Calculated properties

C_O defect near the interface between amorphous SiO2 and the amorphous InGaZnO4 beneath it, 2.5 Å into the amorphous InGaZnO4 from interface 2 | DFT-HSE06 (remark: one site in one model; one charge is only metastable; the glass itself may hold the carrier; includes a wider rearrangement of the stack; its depth differs with its charge; this method missed its lab check) | thermodynamic charge-state transition energy (0/-1) measured from the valence band top of amorphous InGaZnO4: 2.87 eV
N on O's site with added H near the interface of amorphous Al2O3 on amorphous InGaZnO4, 0.2 Å into the amorphous InGaZnO4 from interface 1 | DFT-HSE06 (remark: one site in one model; the glass itself may hold the carrier; the passivant doesn't stay bonded at the defect; includes a wider rearrangement of the stack; an unsure charge correction; its depth differs with its charge; this method missed its lab check) | thermodynamic charge-state transition energy (+6/+5) measured from the valence band top of amorphous InGaZnO4: 1.87 eV